Ti2Si2WC5 (space group P3m1, no. 156) was studied in WC (remark: doubtful: it includes the strain energy of another functional's geometry), where its E_form equals 0.1 eV atom⁻¹.